First-principles data

- tetragonal Ge1 O4 Si1(110) slab (#109), film thickness 6.5 Å: HSE06@PBE conduction band minimum below the vacuum level 5.22 eV
- tetragonal S2 Se2 Te1 Zn5(100) slab (#119), film thickness 4.0 Å: PBE+D3(BJ) (remark: doubtful: it includes the strain energy of another functional's geometry) surface energy σ 0.46 J m-2
- monoclinic Ge7 Si3 (#8), neutral Ge_Si defect (site 2 of 3), supercell size: 30 atoms, chemical potential limit: Si-rich: PET-OMAD-S (machine-learned potential) defect formation energy -0.05 eV
- CuP2 (P21/c), neutral P-on-Cu antisite, 24-atom cell, P-rich: PBEsol+D4 defect formation energy 2.20 eV
- vanadium disilicide, (0001) thin film, roughly 11 angstroms thick: LDA (remark: doubtful) E_vac − E_F 4.39 eV
- tetragonal Al2 In2 K1 Na3 (#115), Sn_In defect (site 2 of 2), 1 out of 8: PBEsol energy of substitution -0.12 eV
- InGa3Se3S (P3m1), Cd substituting for Ga (site 1 of 3), 16.7% Cd: PBE+D3(BJ) (remark: doubtful) net spin magnetic moment per cell 0.156 Bohr magnetons, largest on-site spin moment 0.086 Bohr magnetons
- CdAg5In2 (I4/mmm): SevenNet-0 (machine-learned potential) arithmetic mean of the Voigt and Reuss shear moduli 10.51 GPa, isotropic Young's modulus in the Voigt–Reuss–Hill (VRH) scheme 30.11 GPa, highest Gamma-point phonon wavenumber of the calculated cell 145.7 cm^-1, polycrystalline Poisson's ratio ν (Hill average) 0.433, longitudinal acoustic velocity (polycrystalline average) 3.071 km s⁻¹, transverse elastic wave velocity in the polycrystal 1.058 km s⁻¹
- beta-trigermanium tetranitride (#176): HSE06@PBE calculated energy band gap 3.14 eV
- tetragonal Pb2 Pd1 (#140), neutral V_Pd defect, 24 atoms per supercell: PBEsol electronic density of states near the Fermi level (within about 0.4 eV) 0.462 states/eV per atom
- trigonal Cu4 Na1 O2 S2 (#156): PBEsol mean atomic volume 13.7 A^3/atom
- rhombohedral Li1 Mg1 O6 Os2 (#155): PBE theoretical density 8.048 g/cm³, mean nearest-neighbor separation 1.959 Å, a 5.261 Å, cell parameter along the c axis 13.11 Å, average bond length from Li to its 3 closest atoms 1.965 Å, average bond length from Mg to its 3 closest atoms 1.948 Å
- tetragonal Al2 Ir1 Rh1 Ru2 Ti2 (#107), Ni_Ir defect, 1 out of 4: LDA (remark: doubtful: it includes the strain energy of another functional's geometry) energy of substitution 1.11 eV
- tetragonal Al2 Co1 Rh1(110) slab (#123), film thickness 4.2 Å: optB88-vdW electronic density of states near the Fermi level (within about 0.2 eV) 1.010 states/eV per atom, spin polarisation near the Fermi level -40.05 %, largest on-site spin moment 0.702 Bohr magnetons
- Sb4SeTe5 (C2/m), (010) surface, 6.3 Å film: PBE surface energy σ 0.40 J m-2
- orthorhombic Ca1 Cu3 Zn2 (#65): PET-MAD-S 1.6 (machine-learned potential) transverse elastic wave velocity in the polycrystal 2.444 km s⁻¹, elastic Debye temperature θ_D 325.5 K